Calculated properties

When a two-dimensional crystal of VS₂ (vanadium disulfide) (2L, θ = 180°, S-over-hollow registry) is calculated with PBE+D3(BJ), the DOS within ~0.2 eV of EF is 0.411 states/eV per atom, the spin polarization around the Fermi energy is -25.20 %, the highest spin magnetic moment among all atomic sites is 0.788 μB and the interlayer binding energy Eb of the two sheets is 0.579 J/m2.
We ran DFT-PBE on SrTiO3 (P4mm) (remark: doubtful) and found that its harmonic mean of the directional hole effective masses is 1.211 m₀.
We ran revPBE on TaNbPSbS2 (Cm) (1 + 1 superlattice) (remark: doubtful: the average over energy may be far from the value at the Fermi level itself, and can even change the other way) and found that its DOS within ~0.4 eV of EF is 0.390 states/eV per atom.
We ran DFT (LDA) on Pt₂LaGeSi (P4/nmm, #129) (remark: doubtful: it includes the strain energy of another functional's geometry) and found that its enthalpy of formation is -1.06 eV/atom.
When SnZrSe₄ (P3m1, #156) is calculated with DFT (LDA), the average volume per atom is 24.7 Å³ per atom.
We ran DFT-r2SCAN on Zr₄S₄SeTe₃ (Cm, #8) and found that its DOS within ~0.4 eV of EF is 0.135 states/eV per atom.
When SnFe₃Mn₃Ge (P-6m2, #187) ((1+1) SL) is calculated with SCAN, the magnetization M is 1.82 μB/atom.
When W₃Nb (R-3m, #166) is calculated with DFT-PBEsol, the enthalpy of formation is -0.06 eV/atom.
We ran rev-vdW-DF2 on PdBrCl (P2/c, #13) ((2+2) SL) and found that its crystallographic density Dx is 4.812 g/cm3, its average distance from each atom to its closest neighbor is 2.394 Å, its unit-cell edge length a is 12.43 Å, its b is 3.883 Å, its cell parameter along the c axis is 6.481 Å and its ∠(a, c) of the conventional cell is 101.9 deg.
When a two-dimensional crystal of MoSe₂ (molybdenum diselenide) (2L, θ = 0°, Se-over-hollow registry) is calculated with DFT (LDA), the calculated bandgap is 1.11 eV.
We ran MS2 on ordered Ga₀.₅Al₀.₅N (Pmn2₁, #31) and found that its calculated bandgap is 2.94 eV.
When NbTaC (P3m1, #156) is calculated with RPBE (remark: doubtful: it includes the strain energy of another functional's geometry), the enthalpy of formation is -0.61 eV/atom.
When CsKPtC2 (P2/c) (2 + 2 superlattice) is calculated with DFT-PBEsol, the enthalpy of formation is -0.03 eV/atom.
We ran DFT-PBEsol on Al₂CuCo (P2₁, #4) and found that its average distance between Cu and its 13 nearest neighbours is 2.648 Å.
When a two-dimensional crystal of SbNbC₂ (two monolayers stacked with a 180° twist, antimony above carbon) is calculated with HSE03, the calculated Eg^dir is 1.687 eV.
When Al₄NiRhRu₂ (Pmm2, #25) is calculated with SCAN, the DOS within ~0.4 eV of EF is 0.255 states/eV per atom.
We ran PBE+D3(BJ) on a sheet of ZrTiBr2 (two layers, turned 180°, Br over Ti) and found that its unit-cell edge length a is 3.339 Å, its average distance from each atom to its closest neighbor is 2.686 Å, its height difference Δz between the highest and lowest atoms is 15.38 Å and its interlayer separation d (center to center) is 9.318 Å.
When BiNa₂SbS₃Te (Cm, #8) ((2+2) SL) is calculated with DFT-PBE, the electron effective mass m* is 0.22 m₀.
When a two-dimensional crystal of GaS (gallium(II) sulfide) is calculated with HSEsol, the electron affinity (EA) is 3.62 eV.
We ran r²SCAN+D4 on a two-dimensional crystal of BiSbTe₃ (remark: doubtful) and found that its E_vac − E_VBM is 5.20 eV.
We ran PBE+D3(BJ) on a two-dimensional crystal of ZrS₂ (zirconium disulfide) (2L, θ = 180°, S atop S) and found that its E_vac − E_VBM is 6.39 eV.
We ran PBE+D3(BJ) on MoWS2Te2 (P3m1) (2 + 2 superlattice) and found that its crystallographic density Dx is 8.152 g/cm3, its average distance from each atom to its closest neighbor is 2.519 Å, its unit-cell edge length a is 3.318 Å, its cell parameter along the c axis is 25.60 Å, its average distance between W and its 6 nearest neighbours is 2.572 Å and its average distance between Mo and its 6 nearest neighbours is 2.565 Å.
When SnZrS₃Te (P1, #1) ((3+3) SL) is calculated with DFT-r2SCAN, the crystallographic density Dx is 3.620 g/cm3, the average distance from each atom to its closest neighbor is 2.468 Å, the unit-cell edge length a is 6.024 Å, the b is 6.266 Å, the cell parameter along the c axis is 16.23 Å and the average distance between Sn and its 4 nearest neighbours is 2.501 Å.
We ran MACE-MPA-0 (machine-learned potential) on MoSiC₂ (P6₃mc, #186) and found that its enthalpy of formation is 0.13 eV/atom.